We ran r2SCAN meta-GGA on Gd3O4 [P-31m] and found that its maximum local moment m_max is 6.85 μ_B, its volume magnetization μ0M is 0.00 T and its energy of the lowest non-ferromagnetic order relative to the ferromagnetic state is -13 meV per magnetic atom. When LiOsO4 [I-4m2] is calculated with r2SCAN meta-GGA (remark: the magnetic order is undecided), the net magnetization is 0.00 Bohr magnetons per atom. When NiTi2Te5 [P-3m1] is calculated with r²SCAN+rVV10, the maximum local moment m_max is 0.20 μ_B, the volume magnetization μ0M is 0.01 T and the Fermi-level spin polarization magnitude is 15 %. When Ga2SiS5 [P2] is calculated with r²SCAN+rVV10, the formation energy from the elements is -0.78 eV per atom. We ran r2SCAN meta-GGA on TiMoP2 [Imm2] and found that its net magnetization is 0.00 Bohr magnetons per atom. We ran r²SCAN+rVV10 on MnNb4Te4 [Ibam] and found that its compression modulus is 30 GPa. We ran r2SCAN meta-GGA on Fe2AlSn [P-3m1] and found that its mean atomic volume is 16.1 Å3/atom. When Mg2MoO5 [C2/c] is calculated with r2SCAN meta-GGA, the mean atomic volume is 10.9 Å3/atom. When cadmium orthosilicate [I4/mmm] is calculated with r²SCAN, harmonic, the r2SCAN frequency of the lowest optical mode at Γ (negative values denote imaginary frequencies) is 102 cm^-1, the ω_max(Γ) (r2SCAN, no LO-TO splitting) is 795 cm^-1, the lowest r2SCAN vibrational frequency among modes that double the unit cell (negative for an imaginary mode) is -294 cm^-1, the softest unstable phonon frequency calculated with the r2SCAN functional (negative, or 0 if there is none) is -294 cm^-1 and the maximum phonon frequency (r2SCAN) is 915 cm^-1. We ran r2SCAN meta-GGA on Ca4Nd4Cu3Al2O16 [I4/mmm] (remark: 4f moments left out) and found that its maximum local moment m_max is 0.49 μ_B, its volume magnetization μ0M is 0.00 T and its energy of the lowest non-ferromagnetic order relative to the ferromagnetic state is -63 meV per magnetic atom. We ran r²SCAN+rVV10 on MgCoSb2 [P3] and found that its formation energy from the elements is -0.16 eV per atom. When Mg8GeSi3O16 [P-4m2] is calculated with r2SCAN meta-GGA, the formation energy from the elements is -2.91 eV per atom. When Nb2MoTe4 [P6_1] is calculated with r²SCAN+rVV10, the formation energy from the elements is -0.43 eV per atom. We ran r2SCAN meta-GGA on Y2Ge3N4 [Imm2] and found that its net magnetization is 0.00 Bohr magnetons per atom. We ran r²SCAN+U on SrCuCrF6 [P-1] (remark: the magnetic order is undecided) and found that its net magnetization is 0.33 Bohr magnetons per atom. We ran r2SCAN meta-GGA on MgCd3S4 [I-42m] and found that its shear modulus is 18 GPa and its E is 49 GPa.